Computed values

At the GGA-PBEsol level, a neutral Zr monovacancy (7-fold site) in Zr5AlSn3 intermetallic (P6_3/mcm) (periodic cell with 36 atoms) shows a near-Fermi-level density of states (DOS, window half-width ≈ 0.4 eV) of 0.701 states/eV per atom.
At the r²SCAN+SOC level, a Cu-for-Rh substitution (next to 2 Al and 10 Rh) in Rh7Al intermetallic (Fm-3m) (on 1 of 28 sublattice sites) shows a near-Fermi-level density of states (DOS, window half-width ≈ 0.4 eV) of 0.947 states/eV per atom.
According to r²SCAN, a neutral Y-on-Pt antisite (site 4 of 4) in CaY3Pt8 intermetallic (P3m1) (periodic cell with 36 atoms) has a near-Fermi-level density of states (DOS, window half-width ≈ 0.4 eV) of 0.553 states/eV per atom.
According to WC, YTiVIr2 intermetallic (F222) has a near-Fermi-level density of states (DOS, window half-width ≈ 0.4 eV) of 0.774 states/eV per atom.
According to v2-sregTM, zirconium titanium vanadium telluride (Zr2TiVTe8) (C2/m) has a near-Fermi-level density of states (DOS, window half-width ≈ 0.4 eV) of 0.450 states/eV per atom, a degree of spin polarisation around EF of 35.17 % and a largest local magnetic moment (spin contribution) of 1.533 μB.
At the LDA+SOC level, As substituting for Te in 1T-HfTe2 (P-3m1) (1 in 18) shows a near-Fermi-level density of states (DOS, window half-width ≈ 0.4 eV) of 0.293 states/eV per atom.
According to HISS, a neutral Au monovacancy (8-fold site) in Ca4RhAu3 intermetallic (R-3m) (periodic cell with 32 atoms) has a near-Fermi-level density of states (DOS, window half-width ≈ 0.4 eV) of 0.367 states/eV per atom.
According to rVV10, niobium tungsten carbide (Nb5WC3) (P3m1) has a near-Fermi-level density of states (DOS, window half-width ≈ 0.4 eV) of 0.442 states/eV per atom.
At the AM05 level, a Ge-for-Si substitution (site 1 of 3) in strontium gallium silicide (Sr4GaSi3) (Pmm2) (on 1 of 12 sublattice sites) shows a near-Fermi-level density of states (DOS, window half-width ≈ 0.4 eV) of 0.417 states/eV per atom.
At the GGA-PBEsol level, titanium chromium gallium sulfide (Ti2Cr2GaS8) (Imm2) shows a near-Fermi-level density of states (DOS, window half-width ≈ 0.4 eV) of 0.345 states/eV per atom, a degree of spin polarisation around EF of -43.51 % and a largest local magnetic moment (spin contribution) of 2.388 μB.
According to r²SCAN, a Re-for-Hf substitution in hafnium sulfide (Hf2S) (P6_3/mmc) (on 1 of 16 sublattice sites) has a near-Fermi-level density of states (DOS, window half-width ≈ 0.4 eV) of 0.304 states/eV per atom.
According to GGA-PBEsol, a neutral B monovacancy in iridium boride (Ir3B2) (Fdd2) (periodic cell with 30 atoms) has a near-Fermi-level density of states (DOS, window half-width ≈ 0.4 eV) of 0.668 states/eV per atom.
At the r²SCAN level, Sc substituting for In in Ti2InN (P63/mmc) (1 in 8) shows a near-Fermi-level density of states (DOS, window half-width ≈ 0.4 eV) of 0.552 states/eV per atom.
At the HSE level, a neutral As-on-C antisite (next to 6 Zr) in ZrNbCAs (P-3m1) (periodic cell with 32 atoms) shows a near-Fermi-level density of states (DOS, window half-width ≈ 0.4 eV) of 0.218 states/eV per atom.
At the DFT-LDA level, a neutral O monovacancy in titanium tin oxide (Ti6Sn2O) (Fm-3m) (periodic cell with 36 atoms) shows a near-Fermi-level density of states (DOS, window half-width ≈ 0.4 eV) of 1.199 states/eV per atom.
According to GGA-PBEsol, Au substituting for Cu (next to 8 Al) in Pt2NiCu2Al7 (Cm) (25% Au) has a near-Fermi-level density of states (DOS, window half-width ≈ 0.4 eV) of 0.416 states/eV per atom.
According to HSE, a Lu-for-Y substitution in YCu3Al2 intermetallic (Cmcm) (on 1 of 4 sublattice sites) has a near-Fermi-level density of states (DOS, window half-width ≈ 0.4 eV) of 0.330 states/eV per atom.
According to OFR2, a Li-for-Nb substitution in niobium sulfide (Nb3S4) (P6_3/m) (on 1 of 12 sublattice sites) has a near-Fermi-level density of states (DOS, window half-width ≈ 0.4 eV) of 0.403 states/eV per atom.
According to HSE, an In-for-Ir substitution in calcium iridium oxide (Ca5Ir3O12) (P-62m) (on 1 of 6 sublattice sites) has a near-Fermi-level density of states (DOS, window half-width ≈ 0.4 eV) of 0.268 states/eV per atom.
According to r²SCAN, zirconium zinc nitride (Zr3ZnN) (Cmcm) has a near-Fermi-level density of states (DOS, window half-width ≈ 0.4 eV) of 0.620 states/eV per atom.
According to optB88-vdW, ScZrIrAg (F-43m) has a near-Fermi-level density of states (DOS, window half-width ≈ 0.4 eV) of 0.782 states/eV per atom.
At the OFR2 level, tantalum molybdenum chromium nitride (TaMo2CrN2) (P4mm) shows a near-Fermi-level density of states (DOS, window half-width ≈ 0.4 eV) of 0.408 states/eV per atom, a degree of spin polarisation around EF of 15.95 % and a largest local magnetic moment (spin contribution) of 2.344 μB.
At the GGA-PBEsol level, chromium titanium tantalum carbide (CrTi3TaC5) (R3m) shows a near-Fermi-level density of states (DOS, window half-width ≈ 0.4 eV) of 0.404 states/eV per atom, a degree of spin polarisation around EF of 28.93 % and a largest local magnetic moment (spin contribution) of 1.203 μB.
According to HSE03, a neutral Rh-on-Ir antisite in Mg4IrRhSn2 (P-6m2) (32-atom cell) has a near-Fermi-level density of states (DOS, window half-width ≈ 0.4 eV) of 0.339 states/eV per atom.